Calculated properties

Crystal  Case  Theory  Remark  Result
a 6-atom Sn cluster on graphene  lowest form found, unreacted with the surface  r²SCAN+rVV10  this method missed its lab check  binding energy per atom relative to isolated adatoms (positive = bound) 2.31 eV; detachment energy of one atom to an isolated adatom 3.23 eV; binding energy per atom relative to free atoms (positive = bound) 2.77 eV; ΔE of fission into supported clusters of size 4 and 2 3.87 eV; ΔE of fission into supported clusters of size 3 and 3 4.40 eV
gaseous Ir(NMe2)2  name: bis(dimethylamido)iridium  binary-encounter-Bethe (BEB) theory on Hartree-Fock orbitals with an ωB97M-V threshold  not checked against measurements; its ionization threshold is unsure; Hartree-Fock's electronic state may differ from DFT's  maximum total ionisation cross section by electron impact 21.6 Å²; electron energy at the ionization cross section maximum 76 eV